Computed values

According to r2SCAN+rVV10, the reaction O-GaEt2* + O3 → O-GaEt(CH2CH2-OOOH)* (oxidant's insertion; following O-H* + GaEt3 → O-GaEt2* + C2H6; the grafted Ga is bonded to one O and one OH of the surface) on hydroxylated β-Ga2O3(010) with 5.8 terminal and 5.8 bridging OH/nm² (1.37 nm² simulation cell) (remark: not checked against measurements; a higher saddle may lie on the way; a lower path may exist; one determinant describes ozone poorly) has an apparent barrier referenced to separated reactants of -0.15 eV and a reverse reaction barrier of 2.06 eV.
At the ωB97M-V//r2SCAN+rVV10 with a CCSD(T) cluster correction level, the etch step (*O)2Si(OH)2 + SF4(g) → (*O)2SiF(OH) + SF3(OH)(g) (SF4 replacing OH) on α-quartz SiO2(0001) with 9.7 geminal silanols per nm² (1.44 nm² cell) (remark: r2SCAN+rVV10 missed its lab check on barriers) shows an energy of the TS referenced to the separated reactants of 0.83 eV.